Task: estimate the PBEsol+D3(BJ) result for CuLiO (I4/mmm) ([110]–[001] shear strain: +1.12%).
Answer: electron effective mass 0.57 m_0

Q: What does DFT-PBEsol give for Ga₅InN₆ (Cm) (ε_[001] = +1%, uniaxial)?
A: The electron effective mass is 0.13 m_0.

Q: What does DFT-PBEsol give for Ba4Y2ScInSe10 (Cm)?
A: The electron effective mass is 0.42 m_0.

Q: What does DFT-PBE give for ZnCd2WN4 (Pc) (+0.75% biaxial strain in the (001) plane)?
A: The electron effective mass is 0.75 m_0.

Task: estimate the DFT-PBEsol result for Ba2TiSnO6 (P4/mmm) (+2% uniaxial strain along [001]).
Answer: electron effective mass 0.39 m_0

Q: What does PBE+D3(BJ) give for ordered ZnS₀.₈Se₀.₂ (R3m) (ε_[112̄0] = -1.5%, uniaxial)?
A: The electron effective mass is 0.16 m_0.

Q: What does PBEsol+U give for ZrTiBa₂O₆ (P4/mmm) (ε_[100] = -2%, uniaxial)?
A: The electron effective mass is 0.61 m_0.

Q: What does PBE+D3(BJ) give for ordered InTe₀.₅Se₀.₅ (Cm) (biaxially strained by -2.4% in the (001) plane)?
A: The electron effective mass is 0.09 m_0.

Task: estimate the rSCAN result for cubic perovskite lead metastannate.
Answer: electron effective mass 0.25 m_0

Q: What does BLYP give for Hf₂SrCaO₆ (P4/mmm) (at 3 gigapascals)?
A: The electron effective mass is 0.49 m_0.

Task: estimate the r2SCAN+D3(BJ) result for Ga4AlPAs4 (I-4m2).
Answer: electron effective mass 0.10 m_0

Task: estimate the MS2 result for sodium telluride (Fm3̄m).
Answer: electron effective mass 0.25 m_0

Q: What does DFT-r2SCAN give for In2Ga3P2As3 (Imm2)?
A: The electron effective mass is 0.06 m_0.

Q: What does rSCAN give for Ge4S2SeTe (Pm) (-1% biaxial strain in the (001) plane) (remark: doubtful)?
A: The electron effective mass is 0.25 m_0.

Q: What does DFT-PBEsol give for Zn5STe4 (R3m) (+2.4% biaxial strain in the (0001) plane)?
A: The electron effective mass is 0.11 m_0.

Task: estimate the DFT-PBE result for K5ClBr4 (I4/mmm).
Answer: electron effective mass 0.40 m_0

Task: estimate the PBE+D4 result for ordered CdS₀.₅Se₀.₅ (P3m1).
Answer: electron effective mass 0.08 m_0

Task: estimate the PW91 result for ordered LiCl₀.₈Br₀.₂ (I4/mmm).
Answer: electron effective mass 0.45 m_0

Q: What does GLLB-SC give for yttrium oxide (P2₁/m) (biaxially strained by +1.5% in the (010) plane, cell otherwise fixed)?
A: The electron effective mass is 0.99 m_0.

Q: What does DFT-PBE give for Hf₂CdMgO₆ (Pmn2₁)?
A: The electron effective mass is 0.41 m_0.

Q: What does DFT-PBEsol give for BaMgHfTiO6 (F-43m)?
A: The electron effective mass is 0.34 m_0.

Q: What does DFT-PBEsol give for Sn₂CdMgO₆ (R3) (biaxially strained by -1% in the (0001) plane)?
A: The electron effective mass is 0.23 m_0.

Q: What does DFT (LDA) give for TiO2-II (Pbcn) (+2% biaxial strain in the (100) plane, other dimensions held) (remark: doubtful)?
A: The electron effective mass is 1.80 m_0.
Experimentally, unstrained TiO2 (anatase, I41/amd) has an electron mass of 1 m_e (single crystal).

Task: estimate the vdW-DF-cx result for ZrHfPb₂O₆ (P4/mmm) (remark: doubtful).
Answer: electron effective mass 0.27 m_0

Task: estimate the DFT (LDA) result for InScY₂N₄ (I4̄m2).
Answer: electron effective mass 0.30 m_0

Task: estimate the DFT (LDA) result for InAlO₃ (R3c).
Answer: electron effective mass 0.31 m_0

Task: estimate the WC result for 3C-germanium carbide (biaxially strained by -1.5% in the (110) plane).
Answer: electron effective mass 0.32 m_0

Q: What does WC give for ScAlN2 (R3m) (+1.5% biaxial strain in the (10-10) plane)?
A: The electron effective mass is 1.81 m_0.

Q: What does GLLB-SC give for SnZrGeSi₃N₈ (R3m) (ε_[0001] = +2.4%, uniaxial)?
A: The electron effective mass is 0.20 m_0.

Task: estimate the DFT-PBEsol result for Ba2BiTaO6 (R-3) (+2% biaxial strain in the (0001) plane, other dimensions held).
Answer: electron effective mass 0.48 m_0

Task: estimate the PBEsol+SOC result for Ga₃P₂As (Imm2).
Answer: electron effective mass 0.07 m_0

Task: estimate the DFT-PBE result for strontium oxide (Fm3̄m) (same cell size and shape as BaO).
Answer: electron effective mass 0.31 m_0
Experiment gives unstrained SrO (phase not stated) an electron mass of 0.54 m_e (600 to 700 K, Hall mobility).